Compound & Case & Method & Remark & Result \\
\hline
a-InGaZnO$_4$ & Zn atom (bonded to 4 O at 1.87 to 2.03 Å), pristine structure from quench run 8 & LAK on r2SCAN geometries & such values missed their lab check; a learned potential made the glass & quadrupole coupling C_Q of ⁶⁷Zn 25.8 MHz \\
indium zinc oxide (amorphous, 1 In per 3 Zn) & Zn atom (bonded to 4 O; 3.99 Å from the defect) at an O vacancy holding one H (charge -1; as H on metal; the missing O was bonded to 1 In and 3 Zn; nearest metals Zn at 1.5 Å, Zn at 2.0 Å, Zn at 2.1 Å, In at 2.1 Å and In at 3.5 Å) & r²SCAN & such values missed their lab check; a learned potential made the glass; it may ionize in a larger cell; metals trap two of the electrons, and in HSE06 such forms are almost never as stable as charge +1; the sign means little, as η is near 1 & quadrupole coupling C_Q of ⁶⁷Zn 12.1 MHz; field-gradient asymmetry η 0.98 \\
a-InGaZnO (In:Ga:Zn = 1:3:6) & Zn atom (bonded to 5 O at 1.90 to 2.48 Å), pristine structure from quench run 1 & r2SCAN with semicore states & such values missed their lab check; a learned potential made the glass; the sign means little, as η is near 1 & quadrupole coupling C_Q of ⁶⁷Zn 15.0 MHz \\
amorphous In-Ga-Zn oxide (In:Ga:Zn = 1:1:2) & Zn atom (bonded to 4 O at 1.93 to 2.03 Å), defect-free, quenched sample 2 & r2SCAN with semicore states & such values missed their lab check; a learned potential made the glass & quadrupole coupling C_Q of ⁶⁷Zn 18.3 MHz \\
amorphous In-Ga-Zn oxide (In:Ga:Zn = 4:2:3) & Zn atom (bonded to 4 O at 1.97 to 2.07 Å), defect-free, quenched sample 5 & LAK on r2SCAN geometries & such values missed their lab check; a learned potential made the glass & quadrupole coupling C_Q of ⁶⁷Zn -10.5 MHz \\
amorphous In-Ga-Zn oxide (In:Ga:Zn = 3:1:2) & Zn atom (bonded to 4 O; 3.31 Å from the defect) at interstitial H (charge +1; as a hydroxyl; nearest metals Zn at 2.3 Å, Ga at 2.4 Å, Zn at 2.7 Å, In at 2.8 Å and Ga at 2.9 Å) & r²SCAN & such values missed their lab check; a learned potential made the glass; the sign means little, as η is near 1 & quadrupole coupling C_Q of ⁶⁷Zn -21.8 MHz; field-gradient asymmetry η 0.94 \\
a-InGaZnO (In:Ga:Zn = 5:1:6) & Zn atom (bonded to 4 O; 3.64 Å from the defect) at an O vacancy holding one H (charge +1; as H on metal; the missing O was bonded to 1 In, 1 Ga and 1 Zn; nearest metals Ga at 1.8 Å, Zn at 2.0 Å, In at 2.5 Å, Zn at 3.3 Å and In at 3.8 Å) & LAK on r2SCAN geometries & such values missed their lab check; a learned potential made the glass; the sign means little, as η is near 1 & quadrupole coupling C_Q of ⁶⁷Zn 21.5 MHz \\
a-InGaZnO (In:Ga:Zn = 1:3:2) & Zn atom (bonded to 4 O at 1.92 to 2.07 Å), pristine structure from quench run 7 & LAK on r2SCAN geometries & such values missed their lab check; a learned potential made the glass & quadrupole coupling C_Q of ⁶⁷Zn 22.9 MHz \\